Calculated properties

## Ba2IBrF2 (P4mm)
HSE06 hybrid DFT results
calculated E_g (direct): 5.43 eV
calculated band-gap energy (incl. SOC): 5.10 eV
calculated smallest same-k valence-to-conduction gap with SOC: 5.10 eV

## RuBi4I2 (I4/m)
HSE06 hybrid DFT results
calculated E_g (direct): 1.11 eV
calculated band-gap energy (incl. SOC): 0.83 eV
calculated smallest same-k valence-to-conduction gap with SOC: 0.92 eV

## Fe2Cl13 (P-1)
r²SCAN+U+rVV10 results
calculated E_g (direct): 0.17 eV

## AcNiOsO6 (P312)
HSE06 hybrid DFT results
calculated E_g (direct): 1.41 eV

## C8H16CuIN4S2 (C2/c)
HSE06 hybrid DFT results
calculated E_g (direct): 4.39 eV
calculated band-gap energy (incl. SOC): 4.34 eV
calculated smallest same-k valence-to-conduction gap with SOC: 4.34 eV

## Cs3ScSb2Te6 (C2/m)
r²SCAN+rVV10 results
calculated E_g (direct): 1.55 eV
calculated band-gap energy (incl. SOC): 1.33 eV

## Li2CuSbS4 (I-42m)
HSE06 hybrid DFT results
calculated E_g (direct): 1.98 eV
calculated band-gap energy (incl. SOC): 1.91 eV
calculated smallest same-k valence-to-conduction gap with SOC: 1.98 eV

## CsRbTl2Br8 (I-4)
HSE06 hybrid DFT results
calculated E_g (direct): 2.98 eV
calculated band-gap energy (incl. SOC): 2.86 eV
calculated smallest same-k valence-to-conduction gap with SOC: 2.86 eV

## Ta9O21(AsO4) (I-4)
HSE06 hybrid DFT results
calculated E_g (direct): 4.40 eV
calculated band-gap energy (incl. SOC): 4.35 eV
calculated smallest same-k valence-to-conduction gap with SOC: 4.37 eV

## LuBiO3 (C2/c)
HSE06 hybrid DFT results
calculated E_g (direct): 4.25 eV
calculated band-gap energy (incl. SOC): 3.88 eV
calculated smallest same-k valence-to-conduction gap with SOC: 4.01 eV

## K2Sb2(SO4)F6 (P21/c)
HSE06 hybrid DFT results
calculated E_g (direct): 5.82 eV
calculated band-gap energy (incl. SOC): 5.77 eV
calculated smallest same-k valence-to-conduction gap with SOC: 5.77 eV

## Cs2(OH)At (P21/m)
HSE06 hybrid DFT results
calculated E_g (direct): 3.90 eV
calculated band-gap energy (incl. SOC): 3.29 eV
calculated smallest same-k valence-to-conduction gap with SOC: 3.29 eV